(010) Ga$_{3}$AsSb$_{2}$ surface in Imm2, No. 44, thickness t = 12.9 Å by LDA → surface energy 0.65 J/m2
(110) B1 BaTe surface, thickness t = 12.3 Å by PBE+rVV10L (remark: doubtful: it includes the strain energy of another functional's geometry) → surface energy 0.62 J/m2
(0001) A-type La$_{2}$O$_{3}$ surface, thickness t = 12.4 Å by MACE-MPA-0 (machine-learned potential) → surface energy 0.66 J/m2
(110) zincblende HgTe surface, thickness t = 7.1 Å by PET-OMat-S+D3(BJ) (machine-learned potential) → surface energy 0.29 J/m2
TiO$_{2}$(B) in C2/m, No. 12, (001) slab, thickness t = 12.7 Å by MACE-MPA-0 (machine-learned potential) → surface energy 0.35 J/m2 [experiment: TiO2 (rutile, P42/mnm): mean surface energy = 2.2 J/m² (surface enthalpy)]
(100) Tl$_{2}$NiSnTe$_{4}$ surface in I-42m, No. 121, thickness t = 8.4 Å by PET-OMat-S (machine-learned potential) → surface energy 0.10 J/m2
(11-20) ordered Ga$_{0.5}$Al$_{0.5}$As$_{0.5}$Sb$_{0.5}$ surface in P3m1, No. 156, thickness t = 6.2 Å by PBE (remark: doubtful: it includes the strain energy of another functional's geometry) → surface energy 0.48 J/m2
(110) Ac surface in Fm-3m, No. 225, thickness t = 9.8 Å by PET-MAD-S 1.6 (machine-learned potential) → surface energy 0.66 J/m2
(010) ordered Sn$_{0.5}$Si$_{2}$Ge$_{1.5}$C surface in Cm, No. 8, thickness t = 5.5 Å by PBEsol → surface energy 1.24 J/m2
TaW6 in C2/m, (001) surface, 21.0 Å film by PBEsol → surface energy 4.09 J/m2
(010) In$_{2}$Ga surface in Fmmm, No. 69, thickness t = 4.8 Å by PW91 (remark: doubtful: it includes the strain energy of another functional's geometry) → surface energy 0.36 J/m2
(100) Sr$_{2}$ScVO$_{6}$ surface in I4/m, No. 87, thickness t = 5.5 Å by SevenNet-l3i5 (machine-learned potential) → surface energy 0.70 J/m2
(110) zincblende GaN surface, thickness t = 9.7 Å by Stillinger-Weber (force field) → surface energy 2.42 J/m2
KAuCl4 in I4/mcm, #140, (1 0 0) face, 3.5 Å film by PET-OMAD-S+D3(BJ) (machine-learned potential) → surface energy 0.21 J/m2
(10-10) Pb$_{3}$S$_{2}$Se surface in P-3m1, No. 164, thickness t = 3.7 Å by RPBE (remark: doubtful: it includes the strain energy of another functional's geometry) → surface energy 0.33 J/m2
(11-20) CdSiAs$_{2}$ surface in R3m, No. 160, thickness t = 8.2 Å by PBE (remark: doubtful: it includes the strain energy of another functional's geometry) → surface energy 0.18 J/m2
MoPt2 in Immm, (001) surface, 4.1 Å film by PET-OMat-S (machine-learned potential) → surface energy 2.25 J/m2
(11-20) ordered Mg$_{0.5}$Cd$_{0.5}$S surface in P3m1, No. 156, thickness t = 8.1 Å by PBE+D3 (remark: doubtful: it includes the strain energy of another functional's geometry) → surface energy 0.60 J/m2
(11-20) ordered Hf$_{0.5}$Zr$_{0.5}$N surface in P-6m2, No. 187, thickness t = 9.5 Å by PBEsol (remark: doubtful: it includes the strain energy of another functional's geometry) → surface energy 2.76 J/m2
Bi2O2S in I4/mmm, (101) surface, 11.1 Å film by r2SCAN (remark: doubtful: it includes the strain energy of another functional's geometry) → surface energy 0.43 J/m2
(100) W$_{2}$Ga$_{5}$ surface in P4/mbm, No. 127, thickness t = 13.6 Å by PBEsol → surface energy 1.75 J/m2
(11-20) ordered Sn$_{0.5}$Ge$_{0.5}$ surface in P6$_{3}$/mmc, No. 194, thickness t = 9.7 Å by PET-OMat-S (machine-learned potential) → surface energy 0.44 J/m2
(100) Ga$_{2}$AlPAs$_{2}$ surface in I-4m2, No. 119, thickness t = 7.9 Å by PET-OMat-S (machine-learned potential) → surface energy 0.65 J/m2
(11-20) MgCdZnO$_{3}$ surface in P3m1, No. 156, thickness t = 4.6 Å by PBEsol → surface energy 1.45 J/m2